CuMgO2 (space group P3m1, trigonal) (P3m1 configuration, 25% heteroatomic pairs) was studied in PBEsol, where its net spin moment equals 0.14 Bohr magnetons per atom.

SnMnCsF7 (space group Cmcm, orthorhombic) was studied in PBE+U, where its net spin moment equals 0.00 Bohr magnetons per atom.

ferberite (FeWO4) (space group P2/c) (+1.6% uniaxial strain along [001]) was studied in PBE, where its net spin moment equals 0.67 Bohr magnetons per atom.

SrEu2P2O8 (space group R-3m, rhombohedral) was studied in revTPSS, where its net spin moment equals 1.08 Bohr magnetons per atom.

Within PBE, Ru4GeSn (space group P-6m2, hexagonal) (using the Pt4GeSn cell parameters) is found to have a net spin moment of 0.29 Bohr magnetons per atom.

Within WC, TiTaHf2O8 (space group Pmm2, orthorhombic) is found to have a net spin moment of 0.08 Bohr magnetons per atom.

Within PBE, Hf2CoAl3 (space group P63/mmc) is found to have a net spin moment of 0.21 Bohr magnetons per atom.

GeMn2O4 (space group Fd-3m, cubic) was studied in AM05 (remark: not the ground state), where its net spin moment equals 1.40 Bohr magnetons per atom.

Within PBE, Cr3Mo2Ge3C (space group P63/mcm, hexagonal) is found to have a net spin moment of 0.43 Bohr magnetons per atom.

GaFe2 (space group Cmmm, orthorhombic) was studied in WC, where its net spin moment equals 0.00 Bohr magnetons per atom.

Within PBE, ErLaPAs (space group R3m, rhombohedral) ([0001] axis strained uniaxially by +1.5%) is found to have a net spin moment of 0.71 Bohr magnetons per atom.

Within PBEsol, Al5Co3Ru2 (space group P-6m2, hexagonal) is found to have a net spin moment of 0.17 Bohr magnetons per atom.

Within PBEsol+U, CoSnO3 (space group R-3) is found to have a net spin moment of 0.00 Bohr magnetons per atom.

MnFe3Pd4 (space group I4/mmm) was studied in WC, where its net spin moment equals 1.77 Bohr magnetons per atom.

BaMnPBi (space group I4/mmm, tetragonal) ([001] axis strained uniaxially by -4.5%) was studied in PBE (remark: not the ground state), where its net spin moment equals 0.94 Bohr magnetons per atom.

Within RPBE, Ga2Fe3Mn3C2 (space group P-4m2, tetragonal) is found to have a net spin moment of 0.88 Bohr magnetons per atom.